PBE predicts that AlB5P6 in No. 8 (-0.8% [100] uniaxial strain) has a mh* (harmonic average over directions) of 0.304 m_0, a strain energy Es of 0.771 meV per atom and a uniaxial tensile stress (negative in compression) of -2.287 GPa.
r2SCAN+rVV10 gives InGaZnO4 (IGZO) in No. 160 ((0001) in-plane biaxial strain of +1.6%) (remark: doubtful) a mh* (harmonic average over directions) of 1.213 m_0.
PBEsol gives ordered Mg0.25Zn0.75O in No. 156 ((0001) in-plane biaxial strain of +1.6%) a mh* (harmonic average over directions) of 0.609 m_0, a strain energy Es of 3.785 meV per atom and an average in-plane stress (tensile positive) of 3.224 GPa.
rev-vdW-DF2 predicts that ordered W0.5Mo0.5O3 in No. 6 ((001) in-plane biaxial strain of +3.6%) has a mh* (harmonic average over directions) of 2.300 m_0, a strain energy Es of 25.67 meV per atom and an average in-plane stress (tensile positive) of 8.372 GPa.
r2SCAN gives ordered RbTa0.5Nb0.5O3 in No. 123 (remark: doubtful) a mh* (harmonic average over directions) of 1.461 m_0.
LDA gives S3SeSnZr in No. 156 (remark: doubtful: the gap is so narrow that the bands may be inverted) a mh* (harmonic average over directions) of 0.290 m_0.
r2SCAN gives Ba3SrTa2O9 in P-3m1 (-1.6% biaxial strain in the (11-20) plane) (remark: doubtful) a mh* (harmonic average over directions) of 1.652 m_0.
GLLB-SC gives GeO6SiTi in No. 3 (-1% [010] uniaxial strain) (remark: doubtful) a mh* (harmonic average over directions) of 3.098 m_0.